- SiF₃–OSi(OH)F₂ + H2O (aqueous Si–O cleavage, SiO₂ cluster model), associative mechanism, in pure water, 3 extra water molecules treated explicitly: r2SCAN-D4/SMD//B3LYP-D4 (remark: this method missed its lab check; no saddle was found, so a constrained structure stands in for it; in ωB97M-V/SMD it lies below a neighboring minimum, so is no barrier from that side) G_rel of the 1st TS (forming Si–O bond, 25 °C, zero at separated reactants) 4.4 kJ mol⁻¹
- F⁻-assisted Si–O hydrolysis step in the aqueous etching of SiO₂ (modeled by the SiF₃-OSiH₃ cluster), 3 additional explicit water molecules, 1 M etchant, associative mechanism: ωB97M-V/SMD//B3LYP-D4 (remark: this method missed its lab check; no saddle was found, so a constrained structure stands in for it; in ωB97M-V/SMD it lies below a neighboring minimum, so is no barrier from that side) G_rel of the 1st TS (forming Si–F bond, 25 °C, zero at separated reactants) 16.9 kJ mol⁻¹
- aqueous cleavage of the Si-O bond of Si(CH3)3-OSiH3 (a cluster model of a low-k organosilicate) by H2O2 (keeping its O-O bond), 3 additional explicit water molecules, 1 M etchant, associative mechanism: ωB97M-V/C-PCM//B3LYP-D4 (remark: this method missed its lab check; in ωB97M-V/SMD it lies below a neighboring minimum, so is no barrier from that side) relative Gibbs free energy of TS1 (Si-O bond forming and 2 H transfers, 25 °C, separated reactants set to zero) 147.7 kJ mol⁻¹, free energy of the second transition state (Si–O bond breaking and 2 hydrogen transfers) with respect to the isolated reactants at 25 °C 145.9 kJ mol⁻¹
- the aqueous cleavage of the Si-O bond of SiF2-O in the ring SiF2O(SiH2O) (a cluster model of strained SiO2) by acid hydrolysis with H3O⁺, 3 further explicit waters, etchant at 1 mol/L, associative path: r2SCAN-D4/SMD//B3LYP-D4 (remark: this method missed its lab check; no saddle was found, so a constrained structure stands in for it; probably too high, as the hydronium must stay beside the bond) G_rel of the 1st TS (forming Si–O bond, 25 °C, zero at separated reactants) 34.0 kJ mol⁻¹
- aqueous oxidation of the Si-Ge bond of SiH-Ge at a corner of a ten-atom cage cut from silicon and capped with H, as on a (111) face, with Si elsewhere (a cluster model of SiGe) by H2O2, 1 M etchant, +3 explicit H2O, multi-step oxidation: ωB97M-V/SMD//B3LYP-D4 (remark: this method missed its lab check; in ωB97M-V/SMD it lies below a neighboring minimum, so is no barrier from that side) relative Gibbs free energy of TS1 (Si-O bond forming and 2 H transfers, 25 °C, separated reactants set to zero) 97.4 kJ mol⁻¹
- the aqueous cleavage of the Si-Si bond of SiH3-SiH3 (a cluster model of silicon) by NH3, 3 further explicit waters, etchant at 1 mol/L, direct path with no adduct: ωB97M-V/SMD//B3LYP-D4 (remark: this method missed its lab check; no saddle was found, so a constrained structure stands in for it) Gibbs free energy change from the isolated reactants to the first transition state, where the silicon–nitrogen bond forms and the silicon–silicon bond breaks, at 25 °C 138.0 kJ mol⁻¹
- aqueous cleavage of the Si-H bond of Si(OSiH3)(SiH3)2-H (a cluster model of silicon's native oxide) by F⁻, 3 additional explicit water molecules, 1 M etchant, associative mechanism: PBE0-D3(BJ)/SMD//B3LYP-D4 (remark: this method missed its lab check; no saddle was found, so a constrained structure stands in for it) G_rel of the 1st TS (forming Si–F bond, 25 °C, zero at separated reactants) 49.4 kJ mol⁻¹
- aqueous GeF₃-OGe(OH)₃ + H₃PO₄ reaction (Ge–O cleavage, GeO₂ cluster model), 3 additional explicit water molecules, 1 M etchant, associative mechanism: ωB97M-V/SMD//B3LYP-D4 (remark: this method missed its lab check; no saddle was found, so a constrained structure stands in for it; in ωB97M-V/SMD it lies below a neighboring minimum, so is no barrier from that side) activation free energy ΔG‡ from the isolated reactants to TS1 at 25 °C (H transfer with formation of the Ge-O bond) 14.8 kJ mol⁻¹
- GeH(SiH₃)F-H + OH⁻ (aqueous Ge-H cleavage, SiGe cluster model), 3 additional explicit water molecules, 1 M etchant, associative mechanism: ωB97M-V/C-PCM//B3LYP-D4 (remark: this method missed its lab check; no saddle was found, so a constrained structure stands in for it) G_rel of the 1st TS (forming Ge–O bond, 25 °C, zero at separated reactants) 41.4 kJ mol⁻¹
- the aqueous cleavage of the Si-Si bond of Si(SiH3)(PH2)(OH)-SiH3 (a cluster model of silicon with phosphorus) by water, 3 further explicit waters, in pure water, associative path: ωB97M-V/C-PCM//B3LYP-D4 (remark: this method missed its lab check; in ωB97M-V/SMD it lies below a neighboring minimum, so is no barrier from that side) relative Gibbs free energy of TS1 (Si-O bond forming and 2 H transfers, 25 °C, separated reactants set to zero) 102.8 kJ mol⁻¹
- aqueous-phase Si–Ge bond scission by OH⁻ in the Si(OSiH₃)(GeH₃)₂-GeH₃ model cluster for SiGe under native oxide, 3 additional explicit water molecules, 1 M etchant, associative mechanism: r2SCAN-D4/SMD//B3LYP-D4 (remark: this method missed its lab check; in ωB97M-V/SMD it lies below a neighboring minimum, so is no barrier from that side) activation free energy ΔG‡ from the isolated reactants to TS1 at 25 °C (H transfer with formation of the Si-O bond) 31.0 kJ mol⁻¹
- the aqueous cleavage of the In-N bond of In(OH)2(H2O)-NHIn(OH)2(H2O) (a cluster model of InN) by HCl, 3 further explicit waters, etchant at 1 mol/L, its parts already together, a path on which the metal first binds the new group: LC-ωPBE-D3(BJ)/SMD//B3LYP-D4 (remark: this method missed its lab check; no saddle was found, so a constrained structure stands in for it; includes the metal's uptake of water; the metal may hold too few waters; forms with a further bridge, which can be much lower, were left out) G_rel of the 1st TS (forming In–Cl bond, 25 °C, zero at separated reactants) -58.9 kJ mol⁻¹
- aqueous cleavage of the Si-F bond of SiF3-F by HO2⁻ (keeping its O-O bond), 3 additional explicit water molecules, 1 M etchant, associative mechanism: ωB97M-V/SMD//B3LYP-D4 (remark: this method missed its lab check; no saddle was found, so a constrained structure stands in for it) G_rel of the 1st TS (forming Si–O bond, 25 °C, zero at separated reactants) 19.2 kJ mol⁻¹
- aqueous cleavage of the Si-O bond of Si(CH=CH2)(OH)2-OSiH3 (a cluster model of a low-k film or a silane's monolayer) by water, associative mechanism, in pure water, 3 extra water molecules treated explicitly: PBE0-D3(BJ)/SMD//B3LYP-D4 (remark: this method missed its lab check; in ωB97M-V/SMD it lies below a neighboring minimum, so is no barrier from that side) relative Gibbs free energy of TS1 (Si-O bond forming and 2 H transfers, 25 °C, separated reactants set to zero) 87.5 kJ mol⁻¹, free-energy change from the separated reactants to the second transition state (Si–O bond scission accompanied by hydrogen transfer) at 25 °C 87.6 kJ mol⁻¹
- cleavage of the Ga–O bond by H₂O₂ (O–O bond retained) in water for the Ga(OH)₂(H₂O)-OGa(OH)₂(H₂O) cluster model of Ga₂O₃, plus 3 explicit H2O, etchant conc. 1 M, route beginning with attachment of the incoming group to the metal: r2SCAN-D4/SMD//B3LYP-D4 (remark: this method missed its lab check; in ωB97M-V/SMD it lies below a neighboring minimum, so is no barrier from that side; includes the metal's uptake of water; the metal may hold too few waters; forms with a further bridge, which can be much lower, were left out) G_rel of the 1st TS (forming Ga–O bond, 25 °C, zero at separated reactants) 5.2 kJ mol⁻¹, Gibbs free energy of TS2 (2 H transfers) relative to the separated reactants at 25 °C -4.4 kJ mol⁻¹
- the aqueous oxidation of the Si-Si bond of Si(SiH3)(OH)2-SiH3 (a cluster model of silicon) by H2O2, 3 further explicit waters, etchant at 1 mol/L, multistep oxidation: DLPNO-CCSD(T)/CBS//B3LYP-D4 plus ωB97M-V/SMD solvation (remark: this method missed its lab check; in ωB97M-V/SMD it lies below a neighboring minimum, so is no barrier from that side) activation free energy ΔG‡ from the isolated reactants to TS1 at 25 °C (H transfer with formation of the Si-O bond) 79.0 kJ mol⁻¹
- Si-Si oxidation step for Si in HF/H₂O₂/H2O solution (cluster model: Si(SiH₃)F₂-SiH₃), 3 extra explicit H2O, preassociated etchant at 1 mol/L, multistep oxidation: PBE0-D3(BJ)/SMD//B3LYP-D4 (remark: this method missed its lab check; in ωB97M-V/SMD it lies below a neighboring minimum, so is no barrier from that side) activation free energy ΔG‡ from the isolated reactants to TS1 at 25 °C (H transfer with formation of the Si-O bond) 36.8 kJ mol⁻¹
- the aqueous cleavage of the Si-Si bond of SiH2F-SiH3 (a cluster model of silicon) by OH⁻, 3 further explicit waters, etchant at 1 mol/L, associative path: PBE0-D3(BJ)/SMD//B3LYP-D4 (remark: this method missed its lab check; no saddle was found, so a constrained structure stands in for it; in ωB97M-V/SMD it lies below a neighboring minimum, so is no barrier from that side) activation free energy ΔG‡ from the isolated reactants to TS1 at 25 °C (H transfer with formation of the Si-O bond) 32.5 kJ mol⁻¹
- aqueous-phase scission of the silicon–germanium bond in SiF₃-GeH₃ (a molecular model for SiGe) by the OH⁻ ion, 3 additional explicit water molecules, 1 M etchant, associative mechanism: LC-ωPBE-D3(BJ)/SMD//B3LYP-D4 (remark: this method missed its lab check; no saddle was found, so a constrained structure stands in for it) G_rel of the 1st TS (forming Si–O bond, 25 °C, zero at separated reactants) 46.3 kJ mol⁻¹, Gibbs free energy of TS4 (Si–O bond formation) relative to the separated reactants at 25 °C -1.7 kJ mol⁻¹
- aqueous silicon–hydrogen bond oxidation in the Si(GeH₃)₂(OH)–H cluster model of SiGe with H₂O₂ as the oxidant, 1 M etchant, +3 explicit H2O, multi-step oxidation: r2SCAN-D4/SMD//B3LYP-D4 (remark: this method missed its lab check; in ωB97M-V/SMD it lies below a neighboring minimum, so is no barrier from that side) activation free energy ΔG‡ from the isolated reactants to TS1 at 25 °C (H transfer with formation of the Si-O bond) 65.6 kJ mol⁻¹
- silicon nitride wet-etch step in which water, aided by H₂SO₄, cleaves the Si-N bond of the model cluster Si(OH)₃-NHSiH₃ in aqueous solution, reactants plus 3 explicit H2O, preformed etchant complex conc. 1 M, associative mechanism: r2SCAN-D4/SMD//B3LYP-D4 (remark: this method missed its lab check; in ωB97M-V/SMD it lies below a neighboring minimum, so is no barrier from that side) G_rel of the 1st TS (forming Si–O bond, 25 °C, zero at separated reactants) 20.5 kJ mol⁻¹
- aqueous oxidation of the Si-Si bond of SiHF-Si on an edge of a ten-atom cage cut from silicon and capped with H, as on a (100) face (a cluster model of silicon) by peracetic acid, 1 M etchant, +3 explicit H2O, multi-step oxidation: ωB97M-V/C-PCM//B3LYP-D4 (remark: this method missed its lab check; in ωB97M-V/SMD it lies below a neighboring minimum, so is no barrier from that side) activation free energy ΔG‡ from the isolated reactants to TS1 at 25 °C (H transfer with formation of the Si-O bond) 43.7 kJ mol⁻¹
- peracetic acid (PAA) oxidation of the Si–Si bond of the Si model cluster SiH₂(OH)–SiH(SiH₃)₂ in aqueous solution, 1 M etchant, +3 explicit H2O, multi-step oxidation: ωB97M-V/C-PCM//B3LYP-D4 (remark: this method missed its lab check; in ωB97M-V/SMD it lies below a neighboring minimum, so is no barrier from that side) activation free energy ΔG‡ from the isolated reactants to TS1 at 25 °C (H transfer with formation of the Si-O bond) 77.4 kJ mol⁻¹, relative free energy of the second transition structure (H transfer) at 25 °C, with the sum of the isolated reactants set to zero 75.7 kJ mol⁻¹
- the aqueous oxidation of the Si-H bond of SiF3-H by HO2⁻, 3 further explicit waters, etchant at 1 mol/L, multistep oxidation: r2SCAN-D4/SMD//B3LYP-D4 (remark: this method missed its lab check; no saddle was found, so a constrained structure stands in for it; in ωB97M-V/SMD it lies below a neighboring minimum, so is no barrier from that side) G_rel of the 1st TS (forming Si–O bond, 25 °C, zero at separated reactants) 11.8 kJ mol⁻¹